Simulation summary

Crystal; System; Functional; Remark; Result
Al(CH3)2Cl* dissociation into Al(CH3)Cl* and CH3* on Mo(321); -; RPBE//rev-vdW-DF2; this method puts whole depositions too far uphill; energy of reaction with all species adsorbed separately -0.68 eV
amorphous SiO2 surface bearing 4.1 OH groups per nm²; "reaction O-H* + MoO2Cl2 → O-MoO2Cl* + HCl at a full inhibitor layer of (3-aminopropyl)triethoxysilane (bound by APTES + H* → SiC7H18NO2* + C2H6O; 1.4 per nm²), 1.45 nm² cell"; ωB97M-V//r²SCAN+rVV10; "not checked against measurements; one patch of a glass that a learned potential made; the separated products may be too high; the slab has a lower form"; energy of the separated products relative to the separated reactants -0.20 eV
amorphous Al2O3 surface bearing 7.2 OH groups per nm²; "reaction Mo(CO)6 → Mo(CO)5* + CO at a full inhibitor layer of methanesulfonic acid (bound by MeSO3H + OH* → CH3SO3* + H2O; 3.6 per nm²), less one molecule per cell,, 1.11 nm² cell"; r²SCAN+rVV10; "not checked against measurements; one patch of a glass that a learned potential made; the slab has a lower form"; "reaction energy from the separated reactants to the adsorbed products 1.11 eV; energy of the separated products relative to the separated reactants 1.24 eV"
amorphous HfO2 surface bearing 6.7 OH groups per nm²; "reaction O-H* + Hf(NMe2)4 → O-Hf(NMe2)3* + HNMe2 (Hf(NMe2)4 = tetrakis(dimethylamido)hafnium) at a full inhibitor layer of benzenethiol (bound by PhSH + OH* → C6H5S* + H2O; 4.2 per nm²), less one molecule per cell,, 1.19 nm² cell"; HSE06-D3(BJ)//r²SCAN+rVV10; "not checked against measurements; a surface atom is drawn up, over an unknown barrier; one patch of a glass that a learned potential made"; reaction energy from the separated reactants to the adsorbed products -0.68 eV